Simulation summary

| crystal | case | method | remark | result |
|---|---|---|---|---|
| reaction CH3CHC* → CH2CHC* + H* on Si-terminated ZrSi2(021) (axes c < a < b) | - | RPBE//rev-vdW-DF2 | not checked against measurements | reaction energy relative to isolated adsorbed species, without coadsorbate interactions -0.13 eV |
| the reaction CH3CHCH* → CH3CCH* + H* on Ni-terminated δ-Ni2Si(100) (axes b < a < c) | - | r2SCAN+rVV10//rev-vdW-DF2 | not checked against measurements | reaction energy relative to isolated adsorbed species, without coadsorbate interactions 0.35 eV |
| step AlCl(ad) + H(ad) → HCl(ad) + Al(ad) on the Rh (111) facet | - | r2SCAN+rVV10//rev-vdW-DF2 | this method puts whole depositions too far uphill; the slab's lower magnetic state isn't used | reaction energy relative to isolated adsorbed species, without coadsorbate interactions 2.21 eV |
| otherwise clean Si(001)-2×1 with its in-plane lattice constant strained by +3.0% | reaction GeH3* → GeH2* + H* (decomposition of an adsorbed fragment; the group's H moves to a surface Si atom that is two bonds from its site, and its Ge atom bonds to a surface Si atom that is bonded to its site) at the two atoms of one dimer (Si-GeH3 and Si-H), slab model with a 2.51 nm² lateral cell | HSE06-D3(BJ)//r2SCAN+rVV10 | not checked against measurements; a bare dimer is flat rather than buckled in some state; on this stretched face a flat dimer may be lower; the path was followed in a higher electronic state | reaction energy -0.22 eV |